* aqueous-phase Si-H cleavage reaction between HF and the SiH2(SiH3)-H cluster representing silicon, 3 additional explicit water molecules, 1 M etchant, direct pathway without adduct formation: PBE0-D3(BJ)/SMD//B3LYP-D4 (remark: this method missed its lab check) Gibbs free energy of association of the separated reactants into the reactant complex at 25 °C 26.4 kJ mol⁻¹, Gibbs free energy of activation for Si–F bond formation, Si–H bond cleavage and 4 H transfers at 25 °C relative to the separated reactants 85.9 kJ mol⁻¹, Gibbs free energy of the product complex relative to the separated reactants at 25 °C -25.1 kJ mol⁻¹